Calculated properties

Q: What does DFT (r2SCAN) give for ordered Mn₂In₀.₅Ga₀.₅C [P-6m2, no. 187]?
A: The occupation n_4s per Ga atom is 1.2, the Ga 4s-band center vs. EF (occupied states) is -6.84 eV, the occupation n_4p per Ga atom is 2.3, the Ga 4p-band center vs. EF (occupied states) is -3.80 eV, the occupation n_2p per C atom is 3.4 and the C 2p-band center vs. EF (occupied states) is -5.44 eV.

Task: estimate the DFT (r2SCAN) result for SnNiSe [Pca2₁, no. 29].
Answer: DOS at EF 0.12 per eV per atom

Q: What does r²SCAN+rVV10 give for C₁₃H₁₃ClN₄O₇ [P-1, no. 2]?
A: The mean atomic volume is 9.7 Å³/atom.

Task: estimate the r²SCAN+rVV10 result for C₁₁H₁₂O₃ [C2, no. 5].
Answer: me* along b 3.2 m_0, electron mass 20° off the ab-plane normal 22 m_0 and electron effective mass along an axis tilted 8 degrees from [10−1] 39 m_0